First-principles data

## Cu(100) with one top-layer Cu atom replaced by Zr
rev-vdW-DF2 results
height of Zr relative to the top atomic plane of the clean surface: 0.40 Å
Zr displacement from the ideal lattice site: 0.40 Å
Zr–Cu NN distance: 2.64 Å
Zr Bader charge: 1.29 e
maximum relaxation distance of any host atom: 0.08 Å

## Zr_Co in CoSi(100) (Co/Si-terminated, site depth 4.3 Å)
rev-vdW-DF2 results
height of Zr relative to the top atomic plane of the clean surface: -4.24 Å
Zr displacement from the ideal lattice site: 0.10 Å
Zr–Si NN distance: 2.53 Å
Zr–Co NN distance: 2.59 Å
Zr Bader charge: 1.25 e
maximum relaxation distance of any host atom: 0.38 Å

## Zr_Ni in the outermost plane of δ-Ni2Si(100) (Ni termination), axes b < a < c
rev-vdW-DF2 results
height of Zr relative to the top atomic plane of the clean surface: 0.48 Å
Zr displacement from the ideal lattice site: 0.51 Å
Zr–Si NN distance: 2.63 Å
Zr–Ni NN distance: 2.64 Å
Zr Bader charge: 1.27 e
maximum relaxation distance of any host atom: 0.48 Å